First-principles data

With r²SCAN, we obtain for the H interstitial at SiO2/polar GaN interfaces (1.6 Å into the amorphous SiO2 from interface 1, the Ga face, (0001), of GaN against SiO2, bonded to 1 O at charge +1, bonded to 1 Ga at charge -1) (remark: one site in one model; shallow levels aren't counted) an energetically favoured charge state with EF at the top of the GaN valence band of 1 e and a stable charge state for the Fermi level at the GaN conduction band minimum of -1 e.